| Crystal | Symmetry | Case | Method | Remark | Result |
|---|---|---|---|---|---|
| ordered GaTe$_{0.5}$S$_{0.5}$ | - | neutral vacant Ga site (next to 1 Ga, 2 S and 1 Te) in a sheet, supercell size: 32 atoms | DFT (PBEsol) | doubtful | net spin moment of the cell 0.318 μB; largest spin moment on one atom 0.021 μB |
| CaCuAuSiSe4 | C2 | - | SOGGA | - | volume 22.0 Å³/atom |
| mercury manganese fluoride (HgMnF$_6$) | R$\bar{3}$ | - | HSE06 hybrid DFT | - | computed widest gap near the Fermi level 4.402 eV; computed gap between filled and empty levels 4.402 eV; largest spin moment on one atom 2.674 μB |
| lanthanum iridium cobalt arsenide (La$_2$Ir$_4$CoAs$_3$) | P$\bar{4}$m2 | neutral vacant Ir site (site 2 of 3), 30-atom supercell, referenced to the pure elements | r2SCAN+rVV10 | doubtful: it includes the strain energy of another functional's geometry | formation energy 0.67 eV |
| palladium tin antimonide (Pd$_2$Sn$_4$Sb) | R$\bar{3}$m | (0001) surface plane, 9.5 Å thick layer | OFR2 | - | work function 4.15 eV |
| BaH5O3Cl | P4/nmm | Sr substituting for Ba, 1 in 4 | r2SCAN+rVV10 | - | substitution energy 0.22 eV |
| MnIr3 | P63/mmc | - | r2SCAN meta-GGA | not the ground state | density 18.85 g/cm³; mean distance to the nearest neighbour 2.664 Å; lattice constant a 5.451 Å; lattice constant c 4.326 Å; mean distance from Mn to its 12 nearest neighbours 2.695 Å |
| Zn$_3$Cd$_3$TeS$_3$Se$_2$ | Cm | neutral vacant S site (site 3 of 3), supercell size: 36 atoms | r2SCAN meta-GGA | - | mean outward shift of the defect site's first shell of neighbours -0.265 Å; largest shift of a host atom 0.619 Å |